Computed values

- SiO2 on the polar faces of GaN, Ga atom (bonded to 1 O at 1.89 Å and 3 N at 1.89 to 1.95 Å; bonded to the added O; 1.5 Å into the GaN from the interface at the N face (000-1) of GaN) at an N dangling bond (backed by three Ga) with O in place of the N (charge 0; 1.1 Å into the GaN from the interface at the N face (000-1) of GaN) in a stack: HSE06 ΔSCF (remark: atoms' shifts narrowly missed their lab check; one small model of the interface) change in the same atom's Ga 2p binding energy on introducing the defect 0.22 eV
- beta-Ga2O3 (space group C2/m), Hf on Ga's site next to interstitial O, charge +1, on the Ga site with 6 O at 1.94 to 2.07 Å and the O site with 3 Ga at 1.84 to 1.94 Å, atom: Ga with 5 O at 1.82 to 2.05 Å, 2.1 Å from the defect: r2SCAN ΔSCF (remark: such values missed their lab check, which had only other elements) ΔE_B(Ga 2p) relative to the same site in the perfect lattice 0.77 eV, Ga 2p XPS chemical shift vs. the mean of all gallium sites in the defect-free crystal 0.82 eV, initial-state term of ΔE_B(Ga 2p) (defective minus perfect crystal, same site) 0.74 eV, final-state relaxation contribution to the Ga 2p BE shift from the perfect-lattice value at the same site 0.03 eV
- Al2O3/In0.5Ga0.5As(001) stack (cation-terminated substrate), Ga atom (bonded to 1 O at 1.83 Å and 2 As at 2.45 to 2.47 Å; 3.2 Å from the defect's centre; 0.6 Å into the In0.5Ga0.5As from the interface) at an O vacancy (charge +2; 0.8 Å into the amorphous Al2O3 from the interface) in a stack: HSE06 ΔSCF (remark: atoms' shifts narrowly missed their lab check; one small model of the interface; the alloy is an ordered stand-in; atoms move off their sites) change in the same atom's Ga 2p binding energy on introducing the defect 0.53 eV
- amorphous ternary oxide containing indium and gallium in a mole ratio of 1 to 2, Ga atom (neighbours O at 1.86, 1.87, 1.88, 1.95 and 2.06 Å; nearest metal Ga at 3.02 Å), defect-free, quenched sample 8: LAK ΔSCF on r2SCAN geometries (remark: not checked against measurements; a learned potential made the glass) gallium 2p core-level binding energy minus its mean value in the film without defects -0.25 eV
- amorphous In-Ga oxide (In:Ga = 2:1), Ga atom (neighbours O at 1.87, 1.88, 1.90, 2.02 and 2.03 Å; nearest metal In at 3.27 Å), defect-free, quenched sample 5: r2SCAN ΔSCF (remark: not checked against measurements; a learned potential made the glass) gallium 2p core-level binding energy minus its mean value in the film without defects 0.11 eV
- amorphous InGaZnO_x (In/Ga/Zn molar ratio 2/3/1), nearest metal to an H on metal at an O vacancy holding two H (charge +2): r2SCAN ΔSCF (remark: not checked against measurements; a learned potential made the glass; without the cell's charged background, about 0.2 eV higher per unit of positive charge; some sites include a lasting rearrangement of the glass) Ga 2p BE shift vs. the defect-free film's Ga mean (average of 8 Ga sites) 0.20 eV, ΔE_B(Ga 2p) relative to the Ga average in the defect-free film (minimum of 8 Ga sites) -0.15 eV, ΔBE(Ga 2p) relative to the Ga mean in the defect-free film (max of 8 Ga sites) 0.56 eV
- a-InGaZnO4 model prepared by cooling at 3 K/ps, Ga atom (with a share of the trapped electrons; neighbours O at 1.94, 1.98, 2.07 and 2.25 Å; nearest metal Zn at 2.53 Å; 1.91 Å from the defect) at an O vacancy holding one H (charge -1; as H on metal; the missing O was bonded to 1 In, 1 Ga and 2 Zn; nearest metals Zn at 1.3 Å, Ga at 1.9 Å, Zn at 1.9 Å, In at 2.6 Å and Ga at 3.2 Å): r2SCAN ΔSCF (remark: not checked against measurements; a learned potential made the glass; it may ionize in a larger cell; metals trap two of the electrons, and in HSE06 such forms are almost never as stable as charge +1; without the cell's charged background, about 0.2 eV higher per unit of positive charge) gallium 2p core-level binding energy minus its mean value in the film without defects -0.56 eV
- amorphous ternary oxide containing indium and gallium in a mole ratio of 1 to 1, Ga atom (neighbours O at 1.89, 1.93, 1.97, 2.01 and 2.04 Å; nearest metal In at 3.01 Å), defect-free, quenched sample 7: r2SCAN ΔSCF (remark: not checked against measurements; a learned potential made the glass) gallium 2p core-level binding energy minus its mean value in the film without defects -0.04 eV